First-principles data

Mg3TaPd4 [P4/mmm], (110) surface, 6.2 Å film by HSE12s → workfunction 4.04 eV
O2Si [Cmc21], F_O center (site 2 of 5), sublattice concentration 1/16 by HSE06 hybrid DFT → substitution energy E_sub 4.08 eV
W2S3Te [C2/m], sheet, 4 layers by rVV10 → directionally averaged hole effective mass (harmonic mean) 0.648 mₑ
AgLi2S3SeV [Cm] by r2SCAN meta-GGA → energy at which optical absorption first reaches 10 per micrometre 2.029 eV, spectral reflectance at 589 nm 23.11 %, real refractive index (589 nm) 2.702, k (589 nm) 0.592, real refractive index (193 nm) 1.651, k (193 nm) 0.487
TaIrRh [P63/mmc] by DFT (PBEsol) → V/N 15.0 Å³/atom
SnGe4Si [P1], neutral Ge-on-Si antisite (next to 2 Ge and 2 Sn), 24-atom cell, from the pure elements by DFT-LDA (remark: doubtful: it includes the strain energy of another functional's geometry) → formation enthalpy -0.14 eV
CN4NbTi4 [R-3m], V_Ti[0] center (next to 3 C and 3 N), pure-element reservoirs, 40-atom supercell by r2SCAN+SOC (remark: doubtful: it includes the strain energy of another functional's geometry) → formation enthalpy 5.30 eV
YbRhIn5 [P4/mmm], neutral Rh vacancy, 28-atom cell by HSE06 hybrid DFT (remark: doubtful) → density of states within about 0.4 eV of the Fermi energy 0.314 states/eV per atom
Cu3AsS4 [P-43m], N substituting for S, 1 in 16 by r2SCAN meta-GGA → lattice constant a 5.203 angstrom, average distance from the dopant site to its 4 nearest neighbors 1.930 angstrom, volumetric strain based on volume per atom -3.068 %
InBr2 [Pnna] by DFT-LDA → calculated maximum bandgap in the neighbourhood of the Fermi energy 1.542 eV, calculated E_gap (HOMO-LUMO) 1.542 eV
B2 RuAl [Pm-3m], Sb substituting for Al, 6.25% Sb by HSE12s → density of states within about 0.4 eV of the Fermi energy 0.510 states/eV per atom
CuSbTe [Pnma], (001) facet, 9.0-Å-thick slab by DFT (PBEsol) → specific surface energy 0.84 J m-2
Al7As5InP3 [Cm], V_P[0] center (next to 2 Al and 2 In), pure-element reservoirs, 48-atom supercell by PET-OMat-S (machine-learned potential) → formation enthalpy 2.64 eV
Ag2AsBa2Sb [P-6m2], (11-20) facet, 4.7-Å-thick slab by SG4 (remark: doubtful: it includes the strain energy of another functional's geometry) → specific surface energy 0.68 J m-2
AlMn [Pm-3m] by HSE06 hybrid DFT → density of states within about 0.4 eV of the Fermi energy 0.324 states/eV per atom, spin polarization near EF -53.37 %, maximum spin magnetic moment on a single atom 3.834 μB; vs observed: AlMn (τ, P4/mmm): ordered moment = 1.94 μB (for Mn)
Ge7Ti4Zn [I-4m2] by MN12-L → density of states within about 0.4 eV of the Fermi energy 0.380 states/eV per atom